Simulation summary

Q: What does transition-state theory on r2SCAN+rVV10 give for the reaction NH3(g) + Cl* → NH2* + HCl(g) (exchange with a surface group; the molecule's H atom bonds to the surface group's Cl atom, and the rest of the molecule stays on the surface) at a surface Ga atom on otherwise clean GaN(10-10) (a neighbouring N bears H, 1.32 nm² cell) (remark: not checked against measurements; a higher saddle may lie on the way; the barrier may be largely the molecule's release from another site; the products lie above the transition state)?
A: The log10 of the gas-surface reaction rate in s⁻¹ per free site at a reactant gas pressure of 1 Torr and 700 °C is -2.7, the log10 of the gas-surface reaction rate in s⁻¹ per free site at a reactant gas pressure of 1 Torr and 900 °C is -1.7, the log10 of the gas-surface reaction rate in s⁻¹ per free site at a reactant gas pressure of 1 Torr and 1100 °C is -1.0, the common logarithm of the rate constant in s⁻¹ for the adsorbed reactant to cross the barrier at 700 °C is -0.8, the common logarithm of the rate constant in s⁻¹ for the adsorbed reactant to cross the barrier at 900 °C is 1.7 and the common logarithm of the rate constant in s⁻¹ for the adsorbed reactant to cross the barrier at 1100 °C is 3.5.

Q: What does transition-state theory on HSE06-D3(BJ)//r2SCAN+rVV10 with a CCSD(T) cluster correction give for the reaction CH3(g) + H* → CH4(g) (abstraction by a radical) at a surface Ge atom next to Si on H/Si(001)-(2×1) surface (simulation cell of area 2.36 nm²) (remark: r2SCAN+rVV10 missed its lab check on barriers)?
A: The log10 of the pseudo-first-order rate constant (s⁻¹) for reaction of a free site with the gas at 1 Torr and 400 °C is 4.0, the log10 of the pseudo-first-order rate constant (s⁻¹) for reaction of a free site with the gas at 1 Torr and 600 °C is 4.2, the log10 of the pseudo-first-order rate constant (s⁻¹) for reaction of a free site with the gas at 1 Torr and 800 °C is 4.3 and the log10 of the pseudo-first-order rate constant (s⁻¹) for reaction of a free site with the gas at 1 Torr and 1000 °C is 4.4.